| formula | space group | functional | remark | ΔHf [eV per atom] | expt. |
|---|---|---|---|---|---|
| layered hexagonal AlN | P63/mmc | revPBE+D3 | doubtful: it includes the strain energy of another functional's geometry | -1.44 | AlN (P63mc): formation enthalpy = -76.1 kcal/mol, or -1.65 eV/atom (298 K, dissociation pressure) |
| HfZr5N6 | P-6m2 | DFT-r2SCAN | - | -1.95 | - |
| NbTaLiNaO6 | R3 | DFT (LDA) | doubtful: it includes the strain energy of another functional's geometry | -2.90 | - |
| Ta2WPtSi4 | Pm | PET-OMat-S (machine-learned potential) | - | -0.22 | - |
| Ga2Al2P3As | Amm2 | DFT-PBE | - | -0.49 | - |
| NiPdSi2 | Pmc21 | DFT (LDA) | doubtful: it includes the strain energy of another functional's geometry | -0.58 | - |
| Al6As4SbP | Cm | DFT-r2SCAN | doubtful: it includes the strain energy of another functional's geometry | -0.57 | - |
| Pd2SiGe | Pmc21 | DFT (LDA) | doubtful: it includes the strain energy of another functional's geometry | -0.55 | - |